Calculated properties

r2SCAN meta-GGA gives Pb at the Mo Σ3 (112) symmetric tilt GB with [1-10] tilt axis (bcc) (most stable solute configuration, Γ = 1/0.73 atoms/nm²) a minimum Pb-Mo distance from the solute of 2.82 angstrom, a Bader charge of the Pb solute of -0.40 e and a Voronoi volume of the Pb solute of 17.4 Å³.
r²SCAN molecular dynamics predicts that one impact of a neutral 35 eV Ar atom on amorphous SiO2 with 4.1 Si-CH3 per nm² (incident along the normal, aimed at a point 0.1 Å from the middle of the widest gap between the top atoms, on a line that passes 1.83 Å from O 1.7 Å below the top and 1.53 Å from O 2.5 Å below the top, slab at 0 K, depths below the host's highest atom, negative above it) (remark: the total energy wasn't well conserved; one trajectory, not a mean; a learned potential made the glass) has a kinetic energy of the impinging particle at a simulation time of 1 fs of 35.03 eV, a kinetic energy of the impinging particle at a simulation time of 6 fs of 34.96 eV, a kinetic energy of the impinging particle at a simulation time of 11 fs of 34.63 eV, a kinetic energy of the impinging particle at a simulation time of 16 fs of 33.71 eV, a kinetic energy of the impinging particle at a simulation time of 21.1 fs of 31.62 eV and a kinetic energy of the impinging particle at a simulation time of 26.3 fs of 28.12 eV.
r2SCAN meta-GGA gives O interstitial close to the Si(001)/HfO2 interface (interface 2 (lower (001) face of Si, against HfO2), 0.9 Å into the Si, coordinated by 2 Si in charge state 0 and by 2 Si in charge state -2) (remark: one site in one model; its rebonding leaves an atom further out short of a bond; the defect moves or rebonds away from this site; the same calculation in HSE06 missed its lab check) an effective correlation energy U_eff at charge state -1 of -3.64 eV.
PBE0-D3(BJ)//ωB97X-D3(BJ) predicts that the gas-phase ion-pair formation e⁻ + Co(vtms)(CO)(NO) → Co(CO)(NO)⁻ + SiMe3(vinyl)⁺ + e⁻ (vtms: vinyltrimethylsilane) (remark: not checked against measurements) has a 0 K thermochemical limit for the reaction of 8.96 eV.
rev-vdW-DF2 gives the transition state for diffusion of N into the Si-terminated C49-TiSi2(021) surface (axes a < c < b, 1.2 N atoms/nm², between its most stable site up to 2.37 Å deep and that 2.37 to 4.73 Å deep) (remark: the real surface would probably be partly covered by its own adatoms) a h_N above the clean-surface top atomic plane of -3.89 angstrom, a distance from the nitrogen atom to its nearest silicon neighbor of 1.74 angstrom, a distance from the nitrogen atom to its nearest titanium neighbor of 1.97 angstrom and a QTAIM charge of N of -2.11 e.
r²SCAN ΔSCF on r²SCAN+rVV10 geometries predicts that a surface Hf atom (bonded to 6 O, and to Cl of the adsorbate; 1.3 Å below the adsorbate-free surface's top heavy atom; one of 3 alike) beside reacted SiMe2Cl2 (split into C2H6ClSi (on Hf and O) and Cl (on Hf)) on bare monoclinic HfO2(-111) (coverage 0.76 per nm²) (remark: its lab check passed, but had no case like this; its calibration, in a metal, may not carry over; other products may be lower; less sure for a transition metal in a compound) has a BE(Hf 4f7/2) relative to E_vac of the surface prior to adsorption (single-line experimental calibration) of 21.71 eV.
PBEsol on rescaled r²SCAN geometries gives S at a vacancy trap on the Al sublattice of Ni2Al3 (P-3m1, No. 164) (lowest in energy of the symmetry-distinct Al sites) (remark: not checked against measurements; the lowest interstitial has a host atom off its site, which may take a high barrier to reach; in the undisturbed crystal it would dissolve less, bind to vacancies more strongly and perhaps move faster; includes the vacancy's move to another kind of site) a common logarithm of the vacancy content per matrix atom that puts half of the S in S–vacancy complexes at 100 °C of -40.3, a common logarithm of the vacancy content per matrix atom that puts half of the S in S–vacancy complexes at 400 °C of -22.5 and a common logarithm of the vacancy content per matrix atom that puts half of the S in S–vacancy complexes at 800 °C of -14.3.
LAK on r²SCAN geometries gives an O atom (bonded to 3 Ga; to 2 Ga without the defect; 4.00 Å from the defect) at an O vacancy (charge +2; the missing O was bonded to 3 Ga; nearest metals Ga at 1.4 Å, Ga at 2.2 Å, Ga at 2.4 Å, Ga at 3.4 Å and Ga at 3.5 Å) in amorphous indium-gallium oxide (1:5 In:Ga) (remark: such values missed their lab check; a learned potential made the glass; the structure isn't a minimum in HSE06; includes a lasting rearrangement of the glass) a ¹⁷O QCC (C_Q) of 5.46 MHz.
DD-PBE0 on HSE06 geometries gives C on O's site next to Ti on Zr's site in monoclinic ZrO2 (P21/c) (charge -1, spin 1/2, on the O site with 4 Zr at a mean 2.21 Å, about C1 symmetry, nucleus: Zr with 6 O at 2.04 to 2.30 Å and 1 C at 2.35 Å, 2.35 Å from the atom with the most spin) (remark: hardly checked against measurements for such a metal; this charge is never the stable one; the isotropic part is numerically unsure by about 3 MHz; the isotropic part lacks core polarization) an isotropic hyperfine parameter a for zirconium-91 of -69.6 MHz.
HSE06 on r²SCAN+rVV10 geometries predicts that (Zn, Mo)-codoped w-GaN with Zn on 37.5% and Mo on 12.5% of cation sites (zero stress, single Ga24Zn18Mo6N48 SQS, homogeneous polarization switching via the nonpolar h-BN-like phase) (remark: not checked against measurements; a structure wasn't relaxed in its final electronic state; a structure has almost no gap, so the k-mesh may be too coarse; the saddle didn't fully converge; an electronic state is unsure) has a polarization reversal barrier of 219.5 meV per formula unit.
r2SCAN meta-GGA gives Mg on In's site next to Si on In's site in zinc-blende InP (F-43m) (charge 0, Cs symmetry, local vibrational mode: the 12th highest of 12 found about its light atoms, in a phonon gap) (remark: further local modes may be missing) a kinetic energy fraction of the mode localized on the smaller contributor of the 2 P neighbors at 2.51 Å from the defect Mg of 0.02 and a displacement angle θ relative to ⟨100⟩ (defect Mg) of 20 degrees.
ωB97M-V/SMD//B3LYP-D4 predicts that the aqueous cleavage of the Si-O bond of Si(NH2)3-OSiH3 (a cluster model of silicon oxynitride) by HO2⁻ (keeping its O-O bond) (with 3 extra explicit water molecules and 1 M etchant, via an associative route other than the lowest route identified) (remark: this method missed its lab check) has a Gibbs energy of activation at 25 °C taken as the largest increase from the reactants or any preceding minimum of 57.7 kJ/mol.
ωB97M-V/SMD//B3LYP-D4 gives Si-Si bond cleavage in SiH2(SiH3)-SiH3 (a cluster model of silicon) by OH⁻ in aqueous solution (microsolvated by 2 extra waters, 1 mol/L etchant, associative route) (remark: this method missed its lab check; the change with temperature is unreliable) a Gibbs energy of activation at 80 °C taken as the largest increase from the reactants or any preceding minimum of 46.5 kJ/mol and a common logarithm of the transition-state theory (TST) rate per bond per second in 1 molar etchant at 80 °C of 6.0.
r2SCAN meta-GGA predicts that ZnSe (F-43m) with Sb on 3.12% of the Se sites (6.9×10²⁰ cm⁻³) (periodic array of neutral dopants, at the undoped r2SCAN lattice, site symmetry -43m, no spin-orbit coupling) (remark: not checked against measurements; another form is close in energy, and other methods may prefer it; its carriers are neither clearly free nor bound; the valence band edge is ill-defined) has a calculated mean position of the majority-spin Sb p level in the band gap with respect to the valence band top of 0.10 eV, a calculated bottom of the majority-spin Sb p level in the gap above the valence band edge of -0.12 eV, a calculated top of the majority-spin Sb p level in the gap above the valence band edge of 0.29 eV, an occupied fraction of the majority-spin Sb p-derived defect level in the energy gap of 100 % and a Sb weight of the majority-spin Sb p gap level of 33 %.
r2SCAN meta-GGA predicts that an O atom (bonded to 1 In and 2 Ga; 3.82 Å from the defect) at interstitial H (charge +1; as a hydroxyl; nearest metals Ga at 2.4 Å, In at 2.6 Å, In at 2.7 Å, In at 3.0 Å and Ga at 3.1 Å) in amorphous indium-gallium oxide (1:2 In:Ga) (remark: not checked against measurements; a learned potential made the glass; without the cell's charged background, about 0.2 eV higher per unit of positive charge; with the core hole its sign may differ) has an O 1s binding energy shift without final-state effects, relative to the O average in the defect-free film of 0.62 eV and a change in the atom's initial-state O 1s binding energy on introducing the defect of 0.11 eV.
r²SCAN with semicore states gives an O atom (bonded to 1 Ga and 3 Zn at 1.88 to 2.04 Å) in a-InGaZnO (In:Ga:Zn = 1:3:6) (quenched structure 7, no defects) (remark: such values missed their lab check; a learned potential made the glass) a ¹⁷O QCC (C_Q) of 2.48 MHz.
LAK on r²SCAN geometries gives an O atom (bonded to 3 Ga; 3.36 Å from the defect) at an O vacancy holding one H (charge +1; as H on metal; the missing O was bonded to 3 Ga; nearest metals Ga at 1.7 Å, Ga at 1.8 Å, Ga at 2.6 Å, Ga at 3.3 Å and Ga at 3.4 Å) in amorphous Ga-Zn oxide (Ga:Zn = 5:1) (remark: such values missed their lab check; a learned potential made the glass; includes a lasting rearrangement of the glass) a ¹⁷O QCC (C_Q) of 6.23 MHz.
r2SCAN meta-GGA predicts that a Zn atom (bonded to 5 O; 3.80 Å from the defect) at interstitial H (charge -1; as H on metal; nearest metals Zn at 1.6 Å, Zn at 2.0 Å, Zn at 2.4 Å, Ga at 2.5 Å and Ga at 2.9 Å) in amorphous gallium-zinc oxide (1:2 Ga:Zn) (remark: such values missed their lab check; a learned potential made the glass; usually not the lowest form at this charge; includes a lasting rearrangement of the glass) has a ⁶⁷Zn quadrupolar coupling constant C_Q of -9.1 MHz and a quadrupole asymmetry parameter η of 0.33.
HSE06 hybrid DFT predicts that substitutional W on the Hf site adjacent to a Zr monovacancy in HfZrO4 (Pc, No. 7) (polar orthorhombic phase, Hf and Zr in alternate (001) planes, charge -1, spin 1/2, about C1 symmetry, nucleus: Zr with 7 O at 2.04 to 2.31 Å, 3.22 Å from the atom with the most spin) (remark: this charge is never the stable one; the isotropic part lacks core polarization) has an axial hyperfine parameter b of ⁹¹Zr (defined by A∥ = a + 2b) of -0.15 MHz.
PBEsol (partly with r²SCAN force constants) + T-matrix and Boltzmann transport predicts that substitutional Au on the Si site in zinc-blende GeSi (F-43m, No. 216) (ordered approximant, net defect charge +1 e, 1×10²⁶ defects/m³, e-ph scattering omitted) (remark: the same calculation in r2SCAN missed its lab check on dopants that give free carriers; rough, as its electronic state depends on the k-points; the real, disordered material conducts heat much less well; the force constants are rough) has a phonon thermal conductivity at room temperature with the defect's mass mismatch but unchanged force constants of 39.5 W/m·K and a lattice thermal conductivity at room temperature with defect scattering from force-constant changes only of 22.3 W/m·K.
r2SCAN meta-GGA gives tantalum at the Σ13 (431)[-111] symmetric tilt boundary of face-centered cubic Cu (solute coverage of one atom per 0.98 nm²) (remark: not checked against measurements) a free-surface segregation energy, ΔE_seg^FS, relative to substitutional solute in bulk Cu, with the solute where cleavage leaves it (negative = segregation favored) of 0.33 eV.
harmonic transition-state theory on r²SCAN+rVV10//rev-vdW-DF2 predicts that Rh(hfac)(CO)2* → Rh(CO)2* + hfac* on the Rh(100) surface (hfac: hexafluoroacetylacetonate) (remark: the same calculation in rev-vdW-DF2 missed its lab check on barriers; the saddle has no imaginary mode on a rigid slab; the barrier may be too low, as DFT didn't follow the whole path) has a log10 of the forward rate constant in s⁻¹ at 200 °C of 3.6, a log10 of the forward rate constant in s⁻¹ at 300 °C of 5.3, a log10 of the forward rate constant in s⁻¹ at 400 °C of 6.5, a log10(k_rev/s⁻¹) at 300 °C, per site at unit coverages of 6.0 and a log10 of the fraction of gas-phase collisions with the surface that lead to reaction at 300 °C of 0.0.
HSE06+rVV10 on r²SCAN+rVV10 geometries gives one W atom on a perfect, vacancy-free 1T-PtSe2 ML sheet (freestanding) (remark: the same calculation in r2SCAN+rVV10 missed its lab check; may not be converged; at its deepest site the atom has taken the place of one Pt, which it pushed off) an adsorption energy at the most stable site, relative to the isolated atom (positive = bound) of 5.36 eV.
r²SCAN+rVV10 gives the reaction La-O + NH3 → La-NH2 + H-O of one molecule with one La-O bond in amorphous-phase La2O3 (one representative scissile bond (2.46 Å), attacked La centre bound to 7 O, leaving-group O bound to 4 La at 104°, 106° and 135° to the scissile bond) (remark: barely checked against measurements; a learned potential made the glass; other bonds change too; probably about 0.2 eV too low, to judge by coupled cluster on molecules; the search is unsure in glasses with a metal; the attacked bond doesn't fully break; includes a lasting rearrangement of the glass) a transition state energy ETS (referenced to the free gas and pristine glass) of 0.71 eV.